First-principles data

monoclinic Sn₄SSe₂Te (C2/m), in the unit cell of Pb₄SSe₂Te; PET-OMAD-S (machine-learned potential); frequency of the lowest Γ-point optical mode (negative values denote imaginary frequencies) -67.60 1/cm
trigonal Ga₂AlPSb₂ (P3m1); r²SCAN; frequency of the lowest Γ-point optical mode (negative values denote imaginary frequencies) 44.31 1/cm; average κL at room temperature 22.66 W m⁻¹ K⁻¹; lattice contribution to the thermal conductivity normal to the c axis at room temperature 24.36 W m⁻¹ K⁻¹; c-axis κ_lat at room temperature 19.25 W m⁻¹ K⁻¹; average κL at room temperature (isotopically pure) 23.08 W m⁻¹ K⁻¹
orthorhombic Hf₂Ti₂CN₃ (Pmmm); PET-MAD-S 1.6 (machine-learned potential); frequency of the lowest Γ-point optical mode (negative values denote imaginary frequencies) 106.6 1/cm
A15 V₃Ir, under uniaxial strain of -3% in the [001] direction; HSE06; frequency of the lowest Γ-point optical mode (negative values denote imaginary frequencies) 149.2 1/cm
cubic perovskite CsYbCl3 (Pm-3m); r²SCAN; frequency of the lowest Γ-point optical mode (negative values denote imaginary frequencies) 44.25 1/cm
La2Al2TeSe3 (Pm); optPBE-vdW; frequency of the lowest Γ-point optical mode (negative values denote imaginary frequencies) 76.23 1/cm
orthorhombic In₃Ga₃SbAs₅ (Pmm2); r²SCAN; frequency of the lowest Γ-point optical mode (negative values denote imaginary frequencies) 45.16 1/cm
Zr2CoGe (P21/m); PBEsol; frequency of the lowest Γ-point optical mode (negative values denote imaginary frequencies) 94.66 1/cm